Calculated properties

NiSeS in P21/c, (001) surface, 8.6 Å film by DFT (PBEsol) => mean distance to the nearest neighbour 2.266 Å, distance between the film's outermost nuclei 7.420 Å, shortest distance between two atoms 2.119 Å
YAlN$_2$(11$\bar{2}$0) in R$\bar{3}$m, #166, 9.6-Å-thick slab by BLYP => electron affinity 1.6 eV
NiNbO$_4$(001) in P2/c, #13, 7.5-Å-thick slab by HSE06 hybrid DFT => largest spin moment on one atom 0.950 μB
alpha-arsenic(11$\bar{2}$0), 5.7-Å-thick slab by vdW-DF2 (remark: doubtful: the k-points may have missed a band edge, or a crossing of bands) => electron affinity 4.8 eV
Ni2Si in Pnma by DFT (PBEsol) => density of states within about 0.4 eV of the Fermi level 0.415 states/eV per atom
V$_3$NbO$_{10}$ in Amm2, #38 by SCAN (remark: doubtful) => hole mass (harmonic mean over directions) 1.968 m_e
AuSn2 in Fm-3m, (111) surface, 3.8 Å film by revPBE (remark: doubtful: it includes the strain energy of another functional's geometry) => surface energy 0.2 J/m2
zinc-blende germanium carbide in F$\bar{4}$3m, #216, neutral Li in an interstitial position, in the carbon-rich limit, using a cell of 54 atoms by PET-OMat-S (machine-learned potential) => formation energy 0.7 eV
Li$_2$ReCl$_6$ in R$\bar{3}$, #148, 2D form, 2-layer slab by MACE-MPA-0+D3(BJ) (machine-learned potential) => cleavage energy 0.2 J/m2
ordered Hf$_{0.75}$Zr$_{0.25}$Se$_2$ in P$\bar{3}$m1, #164 by PET-OMat-S+D3(BJ) (machine-learned potential) => formation energy -1.3 eV/atom
ZrTiSi2 in P21/m, Ta substituting for Zr, 25% Ta by r2SCAN meta-GGA => density of states within about 0.4 eV of the Fermi level 0.337 states/eV per atom
molybdenum mononitride(101) in I4/mmm, #139, 5.5-Å-thick slab by DFT-LDA => work function 4.8 eV; vs experiment: MoN (phase not stated): work function 5.33 eV (capacitor top electrode material)
Cd$_2$ZnTe$_3$(100) in Imm2, #44, 6.7-Å-thick slab by DFT (PBE) => ionization energy 5.2 eV
B2 muriate of potash(110), 8.1-Å-thick slab by PET-OMat-S (machine-learned potential) => surface energy 0.2 J/m2; vs experiment: KCl (Fm-3m): surface energy 0.11 J/m² (298 K)
ordered Hf$_{0.25}$Zr$_{0.25}$Ti$_{0.5}$GeSi in C2, #5 by RPBE => density of states within about 0.4 eV of the Fermi level 0.342 states/eV per atom
SnSiO4 in P-421m by PBE+D3 (remark: doubtful: it includes the strain energy of another functional's geometry) => formation energy -2.0 eV/atom
InAlO3 in R3c by DFT (PBEsol) => shear modulus (Hill average) 101.8 GPa, Young's modulus (Hill average) 257.2 GPa, elastic constant C11 376.0 GPa, elastic constant C12 155.3 GPa, elastic constant C13 92.39 GPa, elastic constant C33 251.1 GPa
IrPt$_2$PdSi$_4$ in Pm, #6, neutral Si-site vacancy (site 3 of 4), (001) biaxial strain ε = +2% (indexed on the ordered crystal's axes), 32 atoms per cell, elemental reference states by DFT (PBE) => formation energy 2.2 eV
HfSi3O8 in C2, neutral Si interstitial, 24-atom cell, from the pure elements by MACE-MPA-0 (machine-learned potential) => formation energy 2.8 eV
Si5C2Ge3 in I-4m2, (100) surface, 5.4 Å film by PET-OMAD-S (machine-learned potential) => surface energy 1.2 J/m2
AgCuAl$_2$ in P$\bar{6}$m2, #187, In substitutional on Ag, 25% In substitution by DFT (PBE) => density of states within about 0.4 eV of the Fermi level 0.360 states/eV per atom
RbAg$_4$In$_6$ in P$\bar{6}$m2, #187 by r2SCAN meta-GGA => lattice constant a 8.206 Å, lattice constant c 4.581 Å
HfSnGe$_2$O$_8$ in Cmm2, #35, neutral O-site vacancy (site 4 of 4), 24-atom simulation cell, with respect to the elemental phases by DFT-LDA (remark: doubtful: it includes the strain energy of another functional's geometry) => formation energy 4.7 eV
CoRuCu$_2$Al$_8$ in I4/mmm, #139 by PW91 (remark: doubtful: it includes the strain energy of another functional's geometry) => formation energy -0.3 eV/atom